Calculations on Sb vacancy in Ga8SbAs7 (space group F-43m) (in the growth that favours it most) with r²SCAN with HSE06 band edges yield a ΔHf (EF = E_VBM + Eg/2) of 2.30 eV.

With r²SCAN+rVV10 with HSE06 band edges, we obtain for an O self-interstitial in Ge₃Sb₂O₉ (space group P6₃/m, #176) (remark: further charges may be stable) a 0–0 transition energy for electron capture starting from charge state -1 of 2.65 eV, a dFC (electron capture, initial charge state -1) of 1.70 eV, an average phonon energy for electron capture in charge state -1 of 58 meV, a classical NMP barrier (e⁻ capture, initial charge state -1) of 0.13 eV, a free-to-bound emission peak (radiative electron capture, initial q = -1) of 0.95 eV and an emission FWHM at 300 K for electron capture in charge state -1 of 0.82 eV.

With DD-RSH-CAM, we obtain for a Ca antisite on the Zr site in orthorhombic perovskite CaZrS₃ (remark: further charges may be stable) a transition level (-2/0) above Ev of 0.52 eV and a transition level (-2/0) below Ec of 1.70 eV.

With HSE06, we obtain for Mg on Li's site in K2LiAlH6 (space group R-3m) a donor level (0/+1) above Ev of 3.59 eV and a donor level (0/+1) below Ec of 0.10 eV.

With HSE06, we obtain for B at the O position in corundum (Al₂O₃) (remark: further charges may be stable) an acceptor level (-1/0) above Ev of 4.93 eV, an acceptor level (-1/0) below Ec of 3.16 eV, a double acceptor level (-2/-1) above Ev of 6.19 eV, a double acceptor level (-2/-1) below Ec of 1.90 eV, a triple acceptor level (-3/-2) above Ev of 7.58 eV and a triple acceptor level (-3/-2) below Ec of 0.52 eV.

With r²SCAN with HSE06 band edges, we obtain for an O vacancy defect in TaVO₅ (space group P2₁/c, #14) (Wyckoff 4e, x = 0.01, y = 0.52, z = 0.26) (remark: further charges may be stable) a double donor level (+1/+2) above Ev of 3.03 eV and a double donor level (+1/+2) below Ec of 0.58 eV.

Calculations on SrCaIrGa (space group R3m, #160) with r²SCAN+rVV10 yield a formation energy of -0.47 eV per atom.

Calculations on the (101̄0) face of catangasite (Ca₃Ga₃TaSi₂O₁₄) (O termination above Ca, from the bulk band edges) with r²SCAN yield an ionization potential (IP) of 7.97 eV.

Calculations on a neutral Ag vacancy defect in LaAgAl (space group Pnma, #62) (under silver-rich conditions) with r²SCAN (remark: ends as Al on Ag's site beside a vacancy of Al) yield a formation energy of the unrelaxed defect of 1.70 eV and a Δμ_tot of 0.0 μB.

With HSE06, we obtain for Si at the Al position in Ba₃AlF₉ (space group Pnma, #62) a transition level (-1/+1) above Ev of 7.03 eV, a transition level (-1/+1) below Ec of 1.92 eV, a transition level (-3/-1) above Ev of 7.32 eV and a transition level (-3/-1) below Ec of 1.62 eV.

With r²SCAN with HSE06 band edges, we obtain for interstitial H in K2TeO3 (space group P-3) (in the growth that favours it most) an E_form at the VBM (q = +1) of -1.36 eV, an E_form at the VBM (q = 0) of 1.03 eV and an E_form at the VBM (q = -1) of 5.13 eV.

With r²SCAN, we obtain for Sc₄BiS₂ (130) (space group Cmcm, #63) (Bi termination above Sc) an azimuthally averaged tensile surface stress of 1.6 N/m.

Calculations on Y at the Th position in ThNF (space group R3̄m, #166) with HSE06 yield an acceptor level (-1/0) above Ev of 0.04 eV and an acceptor level (-1/0) below Ec of 3.24 eV.

Calculations on Mo at the Ta position in Ba₅Ta₄O₁₅ (space group P3̄m1, #164) (2c position, (x, y, z) = (0, 0, 0.31), growth chemical potentials minimizing the defect's E_form) with r²SCAN with HSE06 band edges yield an E_form at the VBM (q = +1) of -3.41 eV, an E_form at the VBM (q = 0) of 0.14 eV and an E_form at the VBM (q = -1) of 4.28 eV.

With r²SCAN+rVV10 with HSE06 band edges, we obtain for a Ca antisite on the Li site in LiCaYBr₆ (space group P3̄1c, #163) (remark: further charges may be stable) an unpaired electron number in the q = +1 state of 0.00 and an unpaired electron number in the q = 0 state of 1.

Calculations on a statistically disordered mixed crystal of Fe₀.₇₅Ni₀.₂₅Ta₂O₆ (space group P4₂/mnm, #136) with r²SCAN+U yield a mixing energy of 0.5 meV per atom, a ΔH_mix/[x(1 − x)] of 0.022 eV per shared site, a crystal density of 8.22 g/cm³ and a (V − V_Vegard)/V_Vegard of 0.0 %.

With HSE06, we obtain for a pair made of Al at the Zr position and Sr at the Hf position in HfZrO₄ (space group Pc, #7) (chemically ordered alloy) (remark: the host may rearrange around Al_Zr–Sr_Hf(-1)) a transition level (-3/-1) above Ev of 1.81 eV and a transition level (-3/-1) below Ec of 3.78 eV.

With r²SCAN+rVV10, we obtain for Pd in dilute solid solution in Tb₄Sb₃ (space group I4̄3d, #220) (remark: it replaces Sb) a ΔH_sol at saturation of 0.50 eV and a solute misfit volume of -5.1 Å³ per solute atom.

With r²SCAN, we obtain for a pair made of Si at the Ga position and a N vacancy defect in GaN (remark: Si_Ga–v_N(+4) may not be converged) a binding energy of the complex for Si_Ga• + Vac_N••• ⇌ (Si_Ga-Vac_N)•••• (energy cost of separating the pair) of -1.53 eV.

With r²SCAN, we obtain for CaTi₅O₁₁ (110) (space group Pnma, #62) (O termination above half a plane of Ti, 3 O, Ti, O, CaO₂, Ti, half a plane of Ti, O, 2 O, Ti and O, from the bulk band edges) an ionization potential (IP) of 7.13 eV.

Calculations on a Br vacancy defect in Sr₂CuO₂Br (space group R3̄m, #166) with r²SCAN with HSE06 band edges yield a zero-phonon line for hole capture in charge state 0 of 2.73 eV, a Franck–Condon shift for hole capture at charge 0 of 0.71 eV, a mean phonon energy Eph for capture of a hole by the 0 charge state of 26 meV, a lower bound on the electron–phonon coupling strength (Huang–Rhys S) for hole capture at defect charge 0 of 27.3, a classical energy barrier for hole capture by multiphonon emission at charge 0 of 1.43 eV and a peak emission energy Eem for hole capture at charge 0 (if radiative) of 2.02 eV.

With r²SCAN, we obtain for the (111) surface of thortveitite-type Sc2Ge2O7 (space group C2/m) (ending in O over O and Sc) a Δz of surface O (positive away from the slab center) of -0.08 angstrom.

With r²SCAN, we obtain for K hopping between interstitial positions in Si (q = +1) a three-dimensional diffusion barrier of 1.45 eV.

With PBE0, we obtain for C on O's site next to N on O's site in alpha-quartz SiO2 (space group P3221) a binding energy of the complex for C_O• + N_O× ⇌ (C_O-N_O)• (energy cost of separating the pair) of 4.43 eV and a binding energy of the complex for C_O× + N_O× ⇌ (C_O-N_O)× (energy cost of separating the pair) of 2.64 eV.

With r²SCAN, we obtain for the (100) surface of La4N2S3 (space group Pnnm) (ending in half a plane of S over N) a computed Eg,surf of 1.42 eV.

Calculations on VP₂O₇ (101̄) (space group P2₁, #4) (O (out of 3 O) termination above O, P₂O, 2 O (out of 3 O) and O) with r²SCAN+U yield a Δz of surface O (positive away from the slab center) of 0.09 angstrom.

With r²SCAN, we obtain for BaVO₂(SeO₃)F (100) (space group Pbca, #61) (O termination above V) a surface energy σ of 0.38 J/m2.

With r²SCAN, we obtain for a hafnium–oxygen divacancy in o-HfO₂ (space group Pca2₁, #29) (remark: the host may rearrange around v_Hf–v_O(+1); the host may rearrange around v_Hf–v_O(0)) a donor level (0/+1) above Ev of 0.65 eV.

With HSE06, we obtain for a Sr vacancy defect in Sr₃GeO₅ (space group P4/ncc, #130) (8f site at (0.06, 0.94, 0.25)) an acceptor level (-1/0) above Ev of 0.52 eV, an acceptor level (-1/0) below Ec of 4.11 eV, a double acceptor level (-2/-1) above Ev of 1.08 eV and a double acceptor level (-2/-1) below Ec of 3.55 eV.

With r²SCAN+rVV10, we obtain for ZnBeTe₂ (010) (space group Pmn2₁, #31) (ZnTe termination above BeTe) a surface energy σ of 0.49 J/m2.

Calculations on interstitial K in K2Te (space group Fm-3m) with DD-RSH-CAM yield a donor level (0/+1) above Ev of 4.09 eV and a donor level (0/+1) below Ec of 0.14 eV.

With r²SCAN, we obtain for the (100) surface of Fe3NiAl4 (space group P4/mmm) (ending in 4 Al over Fe3Ni and, on the other side, ending in Fe3Ni over 4 Al) a surface energy averaged over both terminations of 2.22 J/m2 and an average tensile surface stress (τ11 + τ22)/2 of 1.5 N/m.